According to rVV10, the V_Se[0] defect (site 2 of 4) in WMo3Se8 (space group Imm2) (24-atom cell, chemical potentials of the pure elements) has a formation energy of 2.85 eV. According to LDA, the V_Ga[0] defect (site 1 of 2) in InGa2AlAs4 (space group Pmm2) (32-atom cell, chemical potentials of the pure elements) (remark: doubtful: it includes the strain energy of another functional's geometry) has a formation energy of 3.51 eV.